Computed values

compound & symmetry & method & cell volume per atom [Å³/atom] \\
\hline
LuVN$_{2}$ & No. 194 & PBEsol & 10.4 \\
V$_{6}$GaPt & No. 200 & r2SCAN & 13.6 \\